PBEsol run on WHfAg2O6 (R-3, No. 148) finished: direction-averaged optical dielectric constant = 7.326, static refractive index n(0) averaged over directions = 2.707, birefringence (ne − no) = -0.005
r²SCAN run on Mg4SeTe3 (R3m, No. 160) (remark: doubtful) finished: average lattice thermal conductivity at 300 K = 10.72 W m-1 K-1, average lattice thermal conductivity of the isotopically pure crystal at 300 K = 11.26 W m-1 K-1
PET-OMAD-S (machine-learned potential) run on SnSi2Ge2 (Cm, No. 8) finished: isotropic aggregate VP = 4.976 km s⁻¹, aggregate shear-wave velocity VS = 2.777 km s⁻¹, θD^el = 320.9 K
PBEsol run on V3WC4 (Pmm2, No. 25), at the lattice parameters of WMo3C4 finished: calculated band-gap energy = 0.00 eV